Computed values

monoclinic Pt2SnSb2Te (P2_1, No. 4) (temperature: 300) was studied in Boltzmann equation in r2SCAN+rVV10 (remark: without scattering by electrons), where its r²SCAN+rVV10 κl,avg at T = 300 K equals 12.4 W/(m K), its smallest principal value of the lattice thermal conductivity tensor at 300 K from the Boltzmann transport equation with r²SCAN equals 12.12 W/(m K) and its r2SCAN Boltzmann-transport lattice thermal conductivity anisotropy (highest/lowest direction) at 300 K equals 1.05.

cubic Mg2IrAg (Fm-3m, No. 225) was studied in DFT-r2SCAN, where its E_form equals -0.3 eV/atom.

Within r2SCAN+rVV10, the (011) surface of LuS2 (P21/c) (remark: may be polar) is found to have a surface energy per unit area of 0.9 J/m².

Within r2SCAN with independent particles and G0W0's gap, at 589 nm, trigonal LiCa5Mg9P9S (P3m1, No. 156) (gap: G0W0, wavelength: 589, thickness: 500) is found to have a refractive index at 589 nm (for photon energies below the direct gap) of 2.62 and a double refraction at 589 nm (if that is longer than the direct-gap wavelength) of 0.043.

tetragonal BiVTeO6 (P-42_1m, No. 113) was studied in DFT-r2SCAN, where its ε∞ (r2SCAN) equals 5.50.

monoclinic Zr4TaN7 (C2/m, No. 12) was studied in DFT-r2SCAN, where its ε∞ (r2SCAN) equals 12.02.

Within DFT-r2SCAN, tetragonal TmCuAsO (P4/nmm, No. 129) is found to have an E_form of -1.9 eV/atom.

Within Boltzmann equation in PET-MAD, on a structure that the potential relaxed and DFT didn't, CdAs2 (I4122) (temperature: 300, grain: 50) is found to have a directionally averaged lattice contribution to the thermal conductivity at 300 K (MLFF + BTE) of 3.16 W/(m K), a lattice thermal conductivity along the most conductive direction at 300 K from the Boltzmann transport equation with a machine-learned potential of 4.43 W/(m K), a phonon thermal conductivity κph in the direction where it is lowest, from the Boltzmann equation with an ML potential at 300 K of 2.53 W/(m K), a ratio of κL along the most conductive direction to that along the least conductive at 300 K (Boltzmann transport, ML interatomic potential) of 1.75, a Tr(κL)/3 of the isotope-pure crystal at 300 K from the phonon Boltzmann equation with an ML interatomic potential of 3.18 W/(m K) and an average phonon linewidth-to-frequency ratio at 300 K from the Boltzmann transport equation with a machine-learned interatomic potential of 1.92 %.